DFT results

r²SCAN+rVV10 run on wurtzite GaN with Zn on 4.17% of the cation sites and Si on 4.17% of the cation sites, stress-free, one quasi-random Ga44Zn2Si2N48 cell finished: mean Born effective charge of N (perpendicular to c) = -2.63 e, mean Born effective charge of N (along c) = -2.76 e
r²SCAN molecular dynamics run on bare (-111)-oriented monoclinic ZrO2 surface, recoil ejection of O from the surface, kick along the outward normal to the O atom, which has 3 O-Zr bonds to the surface and lies 0.45 Å below the highest atom, 1.33 nm² cell at 0 K, one trajectory after a recoil of 10.53 eV finished: force pulling the O back (at 4.86 fs) = 3.94 eV/Å, force pulling the O back (at 10.25 fs) = 5.44 eV/Å, force pulling the O back (at 15.64 fs) = 4.92 eV/Å, force pulling the O back (at 23.83 fs) = 1.71 eV/Å, force pulling the O back (at 33.71 fs) = 1.26 eV/Å, force pulling the O back (at 43.21 fs) = 0.91 eV/Å
rev-vdW-DF2 run on the reaction Mo(acac)* → Mo* + acac* on Mo(111), acac: acetylacetonate (remark: the barrier may be too low, as DFT didn't follow the whole path; an earlier saddle may be higher; the saddle is mainly another motion than the bond's breaking) finished: Mo-C distance in the transition state (breaking bond) = 2.94 Å, magnitude of the transition state's imaginary frequency (rigid slab) = 17 cm-1, net Bader charge on the adsorbate in the transition state = -1.45 e, zero-point correction to the forward barrier = -0.05 eV
HSE run on an O vacancy in amorphous In-Ga-Zn oxide (In:Ga:Zn = 1:3:2), 168-atom sample no. 5, Fermi level at the conduction band minimum, against ½O2 (remark: a learned potential made the glass; not checked against measurements) finished: lowest formation energy plus long-range migration barrier (charge +2) = 4.51 eV